Calculations on bulk AlSb (F-43m) in which Zn substitutes for 6.25% of the Al (N_Zn = 1.1×10²¹ cm⁻³) (periodically repeated neutral impurity, at the pure host's r2SCAN+rVV10 lattice constants, SOC not included) with TASK on r2SCAN geometries (remark: not checked against measurements) yield a cell volume times rms matrix element of the dopant potential between valence states separated by 0.72 Å⁻¹ and lying 0.22 eV from the band edge of 95 eV Å³.

With HSE06 hybrid DFT, we obtain for a Sn–Mn defect pair (SnGa–MnGa) in wurtzite GaN [P63mc] (charge 0, spin 5/2, about C1 symmetry, nucleus: Mn with 4 N at 2.05 to 2.09 Å, part of the defect and with the most spin) (remark: transition-metal guests' couplings missed their lab check; the orbital term is left out, and may be large) a ⁵⁵Mn A-tensor principal component (smallest in magnitude) of -105 MHz, a ⁵⁵Mn principal hyperfine coupling constant of intermediate magnitude of -106 MHz, a largest-magnitude principal value of the ⁵⁵Mn hyperfine tensor of -108 MHz and a core-polarization (CP) term of the ⁵⁵Mn isotropic HFCC of -224 MHz.

Calculations on Ta-vacancy-assisted migration of Ta-site vanadium in Ta [Im-3m] (path: the lowest for long-range travel) with DFT (PBEsol) (remark: a rival form or path lies close; this method missed its lab check) yield an activation volume for migration (positive when the barrier increases with pressure) of 1.7 Å³, a biaxial strain sensitivity of the activation energy for migration, (110) plane, tension positive, signed minimum over orientations of -35 meV/%, a strain derivative of the migration barrier for biaxial strain in the (110) plane (tensile positive), maximum over orientations of -7 meV/% and a strain sensitivity of the diffusion (migration) barrier, ∂E_m/∂ε, uniaxial stress along [100], tension positive of -6 meV/%.

Calculations on an O atom (bonded to 2 In and 1 Ga; to 1 In and 2 Ga without the defect; 3.30 Å from the defect) at an O vacancy with one H 4.3 Å away (charge +1; as H on metal; the missing O was bonded to 1 In and 2 Ga; the metals nearest to the vacant site are Ga at 1.9 Å, In at 2.0 Å, Ga at 2.3 Å, In at 2.9 Å and Ga at 3.5 Å) in amorphous In-Ga-O with In:Ga = 1:2 with LAK on r2SCAN geometries (remark: such values missed their lab check; a learned potential made the glass) yield a ¹⁷O QCC (C_Q) of 5.06 MHz.

Calculations on Y- and F-doped o-Hf0.5Zr0.5O2 (Pca2₁), Y on 12.5% of cation sites and F on 6.25% of anion sites (fully relaxed (zero stress), one Hf14Zr14Y4O60F4 SQS realization, single ferroelectric domain, Voigt axes 1 ∥ long lattice vector and 3 ∥ P counted from fluorite) with r2SCAN meta-GGA (remark: not checked against measurements) yield a stiffness tensor element c44 of 83 GPa, a stiffness tensor element c55 of 77 GPa and a stiffness tensor element c66 of 112 GPa.

Calculations on the NiSi(010) surface step SiH3CH3(ad) → SiH2CH3(ad) + H(ad) (Ni/Si-terminated, cell edges b < a < c) with harmonic transition-state theory on optB88-vdW//rev-vdW-DF2 (remark: the same calculation in rev-vdW-DF2 missed its lab check on barriers; a bond is so stretched that an adsorbate may be little more than its pieces; the barrier may be too low, as DFT didn't follow the whole path) yield a 300 °C reverse rate constant per site at unit coverages, log10(k/s⁻¹) of 6.4.

Calculations on a Si–Cl defect pair (SiC–ClC) in 4H-CSi [P63mc] (4H polytype, charge +2, spin 1/2, on the hexagonal site of C and the quasi-cubic site of C, about Cs symmetry, nucleus: Si with 4 Si at 2.13 to 2.17 Å, part of the defect, 3.41 Å from the atom with the most spin) with DD-PBE0 on HSE06 geometries (remark: the isotropic part lacks core polarization) yield a Fermi-contact hyperfine coupling a for silicon-29 of 1.05 MHz and an anisotropic part b of the silicon-29 hyperfine interaction (where A∥ = a + 2b) of -0.16 MHz.

With r2SCAN+rVV10 with PBEsol's Born charges and ε∞, we obtain for SrTiO3 (perovskite, 8 f.u. cell, 1 Na in place of Sr, 1 Ta in place of Ti) (one quasi-random cell, stress-free, space group Cm, pseudocubic axes a ≤ b ≤ c, single domain at 0 K and fixed strain) (remark: this method missed its lab check; seems to include a switch that may be irreversible; the cell is polar, so this may be a frozen ferroelectric's response; omits the quantum motion that keeps real SrTiO3 non-polar) an effective dielectric constant along the c axis over a ±1 MV/cm field range of 218, a P(1 MV/cm) − P(0) along c in the stiffer sense of 8.30 μC/cm2, a stored energy density at 1 MV/cm along c (stiffer field polarity) of 3.80 J/cm³, an electric polarisation induced by a 1 MV/cm field in the more polarisable sense of the c axis of 30.10 μC/cm2 and a c-axis energy storage density (ESD) at 1 MV/cm for the softer polarity of 7.49 J/cm³.